DFT results

A V atom (in Cl2HOV; bonded to O and 2 Cl, and to 2 O of the surface) of the adsorbed product of the step O-VCl3* + H2O + H2O → O-VCl2(OH)* + HCl + H2O (earlier: VCl4 binds at O-H and loses Cl as HCl) on α-cristobalite SiO2(101) with 4.9 single silanols per nm² (coverage 0.61 per nm²) was studied in r²SCAN ΔSCF on r²SCAN+rVV10 geometries (remark: its lab check passed, but had no case like this; its calibration, in a metal, may not carry over; the product may have lower forms; less sure, as electrons probably drifted into a level that the hole pulls down; about the mean of a spin-split line; less sure for a transition metal in a compound), where its core-level V 2p3/2 binding energy (from the vacuum level of the adsorbate-free surface, calibrated to one measured line) equals 522.77 eV.